Computed values

- trigonal SnZn5Te6 [P3m1]: SevenNet-l3i5 (machine-learned potential) formation energy from the elements -0.42 eV atom⁻¹